Zn3SO2 (space group Cmc2_1), +1.5% biaxial strain in the (001) plane by GGA-PBE -> atomic volume 14.8 Å³ per atom
Ge4SSe2Te (space group Pm), -1% uniaxial strain along [100] by rev-vdW-DF2 -> atomic volume 24.2 Å³ per atom
tetragonal ZrO2, +2.4% biaxial strain in the (001) plane by CHGNet 0.3.0 (machine-learned potential) -> total energy per atom referenced to zero strain 18.23 meV atom⁻¹, average of the two in-plane principal stresses (tension taken as positive) 9.983 GPa
SrPbTi2O6 (space group I-42m) by GGA-PBEsol -> mass density 6.769 g/cm3, avg. NN distance rNN 2.097 Å, lattice constant a 5.518 Å, c-axis length 7.840 Å, average distance from the Pb site to its 8 nearest neighbors 2.708 Å
GeSi7 (space group Pm), -1.2% uniaxial strain along [001] by GFN1-xTB (tight binding) -> total energy per atom referenced to zero strain 1.256 meV atom⁻¹, uniaxial stress (tension positive) -1.495 GPa
1T-HfS2 (space group P-3m1), -3% biaxial strain in the (0001) plane by PBE+D3(BJ) -> frequency of the lowest Γ-point optical mode (negative values denote imaginary frequencies) 153.4 cm^-1, average electronic part of the relative permittivity 10.35, orientationally averaged refractive index in the long-wavelength limit 3.218 [measured: unstrained HfS2 (P-3m1): electronic permittivity = 6.2 (in the basal plane, infrared reflectivity), refractive index = 2.49]
P2-NaCoO2 (space group P63/mmc) by GGA-PBE -> ΔE relative to R-3m 11.01 meV atom⁻¹
Li2TeO3 (space group Cmm2) by PBE+D3(BJ) -> hole effective mass (harmonic mean over directions) 1.175 m₀, maximum phonon frequency at Γ (simulation cell) 758.9 cm^-1
Ga2AlNAs2 (space group P3m1), -0.75% biaxial strain in the (0001) plane by GGA-PBE -> lattice constant a 3.776 Å, c-axis length 9.336 Å, mass density 4.758 g/cm3, avg. NN distance rNN 2.200 Å, shortest As–neighbor distance in the first coordination shell 2.391 Å, distance from As to its farthest first-shell neighbor 2.479 Å
SnSi2 (space group P-3m1) by GGA-PBE -> C44 36.83 GPa
LiCdPO4 (space group I-4), +1.6% biaxial strain in the (110) plane by GGA-PBE -> ε(0) 6.4
CoCu (space group P-6m2) by r2SCAN+rVV10 -> atomic volume 11.2 Å³ per atom